Calculated properties

With r2SCAN meta-GGA, we obtain for BeCd2SSe2 (space group Imm2) a volume of 23.4 Å³/atom. Calculations on K2LiCrH6 (space group P-3m1) with DFT (PBEsol) yield a longitudinal speed of sound in a polycrystal of 4.174 km/s, a transverse speed of sound in a polycrystal of 2.388 km/s and an elastic Debye temperature of 330.3 K. Calculations on CoRu2PdGe4 (space group Pm) with PET-OMat-S (machine-learned potential) yield a volume of 15.0 Å³/atom. Calculations on Rb2InH5 (space group P4/mmm) with PET-OMAD-S (machine-learned potential) yield a formation energy of -0.09 eV/atom. Calculations on NiAg3Al3 (space group R3m) with r2SCAN meta-GGA yield a density of 7.089 g/cm³, a mean distance to the nearest neighbour of 2.661 Å, a lattice constant a of 2.861 Å, a lattice constant c of 45.91 Å and a mean distance from the Ni site to its 12 nearest neighbours of 2.712 Å. Calculations on CuAgSbO3 (space group Pc) (with the lattice vectors of CuAgBiO3) with r2SCAN meta-GGA yield a hole mass (harmonic mean over directions) of 2.044 m_e, a shear modulus (Hill average) of 18.24 GPa, a Young's modulus (Hill average) of 47.85 GPa, a Poisson's ratio (Hill average) of 0.312 and a longitudinal speed of sound in a polycrystal of 3.157 km/s. Calculations on Sr8RuIrO12 (space group R-3) with r2SCAN meta-GGA yield a formation energy of -2.58 eV/atom. Calculations on TiW2Mo4Al (space group R3m) (uniaxial strain ∥ [0001]: -2%) with r2SCAN meta-GGA yield a mean transverse strain of 0.621 %. With AM05, we obtain for Mg4SSe2Te (space group I-42m) a bulk modulus of 45 GPa. Calculations on Pb5CdSe3S3 (space group P4/mmm) with DFT (PBEsol) yield a lowest optical phonon at the zone centre (negative if imaginary) of 16.10 cm⁻¹. Calculations on Ca3Hg2AsP3 (space group Cm) with DFT-LDA yield a volume of 21.3 Å³/atom. With HSE06 hybrid DFT, we obtain for Sc4BiTeSeS (space group P2/m) a computed band gap of 0.00 eV. Calculations on La2AuHgSi2 (space group P-6m2) with HSE06 hybrid DFT yield a density of states within about 0.2 eV of the Fermi level of 0.506 states/eV per atom. With HSE06 hybrid DFT, we obtain for Pb4ZnS5 (space group I4) an electron effective mass of 0.27 m_e. Calculations on InCuS (space group Pnma) with MACE-MPA-0 (machine-learned potential) (remark: doubtful: it relaxed to a cell whose proportions differ from the given one's by over 8%) yield a formation energy of -0.22 eV/atom. Calculations on Y2CoAuO6 (space group R-3) with r2SCAN meta-GGA yield a density of 7.432 g/cm³, a mean distance to the nearest neighbour of 2.001 Å, a lattice constant a of 5.659 Å, a lattice constant c of 12.80 Å and a mean distance from the Au site to its 6 nearest neighbours of 2.197 Å.